Calculated properties

Within optB88-vdW//rev-vdW-DF2, CHCHCHCHCCH adsorbed on Si-terminated PtSi(011) (axes b < a < c) (remark: the same calculation in rev-vdW-DF2 missed its lab check) is found to have a formation energy (against CH4(g) and H2(g)) of 6.55 eV.

Within rev-vdW-DF2, AlH₃Cl(ads) on RhAl(110) with Al/Rh termination (remark: this method missed its lab check) is found to have a formation energy (against Al(s), HCl(g) and H2(g)) of -3.35 eV.

substitutional F at the O site in amorphous InGaZnO₄ (average of 3 sites where the defect anion has 3 In and 1 Ga neighbors, Fermi level at the CBM, relative to ½F₂ and ½O₂) was studied in DFT-HSE06 (remark: a learned potential made the glass; not checked against measurements; some sites trap no further electrons; some of its traps are shallow in r2SCAN, and may ionise in a larger cell), where its formation energy (charge -1) equals 1.43 eV.

CH₂ adsorbed on Mo(110) with a precoverage of 7.1 CH₃ nm⁻² (lateral cell area: 1.12 nm²) was studied in r2SCAN+rVV10//rev-vdW-DF2 (remark: the same calculation in rev-vdW-DF2 missed its lab check on clean surfaces; the layer rearranges into a higher form than its reference, and a lower one may exist), where its formation energy (against CH4(g) and H2(g)) equals 0.77 eV and its change in adsorption energy from the clean surface (positive if weaker) equals 0.58 eV.

Within rev-vdW-DF2, the CH₃NCHC(CH₂)O–NiSi(010) adsorption system (nickel/silicon surface termination, Miller indices in the b < a < c setting) (remark: this method missed its lab check) is found to have a formation energy (against CH4(g), H2O(g), NH3(g) and H2(g)) of 2.70 eV.

HfNCl(ads) on HfN(100) with Hf/N termination was studied in optB88-vdW//rev-vdW-DF2 (remark: the same calculation in rev-vdW-DF2 missed its lab check), where its formation energy (against Hf(s), HCl(g), NH3(g) and H2(g)) equals -2.83 eV.

F_O in amorphous In-Ga-Zn-O (In:Ga:Zn = 2:1:3) (where the host O had bonds of 1.89 Å to Zn and 2.05 and 2.12 Å to In, Fermi level at the bottom of the conduction band, with respect to 1/2 F₂ and 1/2 O₂) was studied in DD-PBE0 (remark: a learned potential made the glass; not checked against measurements; one site in one model), where its formation energy (charge +1) equals -1.35 eV.

CH₂C on the Si-terminated (111) surface of CoSi₂ was studied in optB88-vdW//rev-vdW-DF2 (remark: the same calculation in rev-vdW-DF2 missed its lab check), where its formation energy (against CH4(g) and H2(g)) equals 2.76 eV.

N on O's site in amorphous Ga-Zn oxide (Ga:Zn = 1:1) (at an O site originally bonded to Ga at 1.92 Å, Ga at 1.96 Å, Zn at 2.00 Å, Zn at 2.21 Å, Fermi level at the conduction band minimum, against ½N2 and ½O2) was studied in DFT-r2SCAN (remark: a learned potential made the glass; not checked against measurements, and a related check on crystals missed; one site in one model), where its formation energy (charge -1) equals 3.42 eV.

CH₂CHCH adsorbed on Ni-terminated δ-Ni₂Si(100) (axes b < a < c) was studied in r2SCAN+rVV10//rev-vdW-DF2 (remark: the same calculation in rev-vdW-DF2 missed its lab check), where its formation energy (against CH4(g) and H2(g)) equals 3.05 eV.

Ta(CH₃)Br₄ on the Al-terminated (110) surface of Al₃Ta was studied in r2SCAN+rVV10//rev-vdW-DF2 (remark: the same calculation in rev-vdW-DF2 missed its lab check), where its formation energy (against Ta(s), HBr(g), CH4(g) and H2(g)) equals -4.90 eV.

substitutional Cl at the O site in amorphous In₂O₃ (site average, EF at the conduction-band edge, referenced to ½Cl₂ and ½O₂) was studied in DFT-r2SCAN (remark: a learned potential made the glass; not checked against measurements; some sites trap no further electrons), where its formation energy (charge +1) equals 1.14 eV.